Computed values

Crystal  Case  Functional  Remark  ¹⁷O quadrupole coupling C_Q (eQV_zz/h) [MHz]
amorphous InGaZnO4 generated with a cooling rate of 270 K/ps  O atom (bonded to 1 In, 2 Ga and 1 Zn at 1.94 to 2.26 Å), quenched, defect-free, sample ID 4  LAK on r2SCAN geometries  such values missed their lab check; a learned potential made the glass  -1.93